DFT results

When the point defect Ag<sub>Al</sub> in Ga<sub>3</sub>AlP<sub>4</sub> [P-43m] (chemically ordered alloy) is calculated with r²SCAN (remark: the spin is unsure), the number of unpaired spins in charge state +1 is 3, the number of unpaired spins in charge state -1 is 1, the number of unpaired spins in charge state -2 is 0.0 and the Ag local moment for q = +1 (PAW sphere) is 0.34 Bohr magnetons.
When vanadium at the Bi position in rhombohedral Bi<sub>2</sub>Te<sub>3</sub> [R-3m] is calculated with r2SCAN+rVV10, the number of unpaired spins in charge state 0 is 2, the number of unpaired spins in charge state -1 is 3, the V local moment for q = 0 (PAW sphere) is 2.10 Bohr magnetons and the V local moment for q = -1 (PAW sphere) is 2.56 Bohr magnetons.
We ran r²SCAN on the point defect Pt<sub>i</sub> in CuAu-ordered GaAlAs<sub>2</sub> (chemically ordered alloy) (remark: the spin is unsure; a lower state may be missing) and found that its number of unpaired spins in charge state +1 is 1, its number of unpaired spins in charge state 0 is 0.0 and its Pt local moment for q = +1 (PAW sphere) is 0.14 Bohr magnetons.
We ran r2SCAN+rVV10 on Ir on Mo's site in 2H-MoTe2 [P63/mmc] (remark: the spin is unsure) and found that its number of unpaired spins in charge state +1 is 0.0, its number of unpaired spins in charge state 0 is 1 and its Ir local moment for q = 0 (PAW sphere) is 0.14 Bohr magnetons.
We ran r²SCAN on Au on Be's site in wurtzite BeO [P63mc] (remark: the spin is unsure) and found that its number of unpaired spins in charge state +2 is 1, its number of unpaired spins in charge state +1 is 0.0, its number of unpaired spins in charge state 0 is 1, its number of unpaired spins in charge state -1 is 0.0, its number of unpaired spins in charge state -3 is 0.0 and its Au local moment for q = +2 (PAW sphere) is 0.31 Bohr magnetons.
When the point defect I<sub>P</sub> in GaP is calculated with r²SCAN, the number of unpaired spins in charge state +2 is 0.0, the number of unpaired spins in charge state +1 is 1, the number of unpaired spins in charge state 0 is 0.0 and the I local moment for q = +1 (PAW sphere) is 0.01 Bohr magnetons.
When the point defect Mo<sub>Bi</sub> in rhombohedral Bi<sub>2</sub>Se<sub>3</sub> [R-3m] is calculated with r2SCAN+rVV10 (remark: the spin is unsure), the number of unpaired spins in charge state +3 is 0.0, the number of unpaired spins in charge state +2 is 1, the number of unpaired spins in charge state +1 is 2, the number of unpaired spins in charge state 0 is 3, the Mo local moment for q = +2 (PAW sphere) is 1.22 Bohr magnetons and the Mo local moment for q = +1 (PAW sphere) is 1.91 Bohr magnetons.
We ran r²SCAN on W on Sc's site in cubic Sc2O3 [Ia-3] (on the 8a site with 6 O neighbours at a mean 2.12 Å) (remark: the spin is unsure) and found that its number of unpaired spins in charge state -2 is 1.
We ran r²SCAN on Ca on Ta's site in Ta3N5 [Cmcm] (on the 4c site with 6 N neighbours at a mean 2.08 Å) (remark: a lower state may be missing) and found that its number of unpaired spins in charge state +1 is 0.0, its number of unpaired spins in charge state 0 is 1 and its number of unpaired spins in charge state -3 is 0.0.
When the point defect F<sub>i</sub> in ordered inverse spinel Zn<sub>2</sub>SnO<sub>4</sub> [P4<sub>1</sub>22] is calculated with r²SCAN (remark: the spin is unsure; a lower state may be missing), the number of unpaired spins in charge state -1 is 0.0.
We ran r2SCAN+rVV10 on the point defect Ba<sub>Ge</sub> in cristobalite-like GeSe<sub>2</sub> [I-42d] (remark: a lower state may be missing) and found that its number of unpaired spins in charge state -1 is 1.
We ran r²SCAN on the point defect C<sub>i</sub> in MgZnO<sub>2</sub> [Pmc2<sub>1</sub>] (chemically ordered alloy) (remark: the spin is unsure; a lower state may be missing) and found that its number of unpaired spins in charge state +4 is 0.0, its number of unpaired spins in charge state +2 is 0.0, its number of unpaired spins in charge state +1 is 1, its number of unpaired spins in charge state 0 is 2, its C local moment for q = +1 (PAW sphere) is 0.26 Bohr magnetons and its C local moment for q = 0 (PAW sphere) is 0.58 Bohr magnetons.
We ran r²SCAN on interstitial Pd in alpha-TeO2 [P41212] (remark: the spin is unsure; a lower state may be missing) and found that its number of unpaired spins in charge state +4 is 0.0, its number of unpaired spins in charge state +3 is 1, its number of unpaired spins in charge state +2 is 0.0, its number of unpaired spins in charge state +1 is 1, its number of unpaired spins in charge state 0 is 0.0 and its Pd local moment for q = +3 (PAW sphere) is 0.48 Bohr magnetons.
We ran r²SCAN on the point defect Ir<sub>Ti</sub> in Pb<sub>2</sub>ZrTiO<sub>6</sub> [R3m] (remark: the spin is unsure) and found that its number of unpaired spins in charge state +5 is 0.0, its number of unpaired spins in charge state +4 is 1, its number of unpaired spins in charge state +3 is 2, its number of unpaired spins in charge state +2 is 3, its number of unpaired spins in charge state +1 is 2 and its number of unpaired spins in charge state 0 is 1.
When the point defect Fe<sub>Li</sub> in ferroelectric LiNbO<sub>3</sub> [R3c] is calculated with r²SCAN, the number of unpaired spins in charge state +7 is 4, the number of unpaired spins in charge state +4 is 3, the number of unpaired spins in charge state +2 is 5, the number of unpaired spins in charge state +1 is 4, the number of unpaired spins in charge state 0 is 3 and the number of unpaired spins in charge state -1 is 2.
We ran r²SCAN on the point defect Rh<sub>In</sub> in InAl<sub>3</sub>As<sub>4</sub> [P-43m] (chemically ordered alloy) (remark: the spin is unsure) and found that its number of unpaired spins in charge state +2 is 0.0, its number of unpaired spins in charge state +1 is 1, its number of unpaired spins in charge state -1 is 3, its number of unpaired spins in charge state -2 is 2, its Rh local moment for q = +1 (PAW sphere) is 0.43 Bohr magnetons and its Rh local moment for q = -1 (PAW sphere) is 1.48 Bohr magnetons.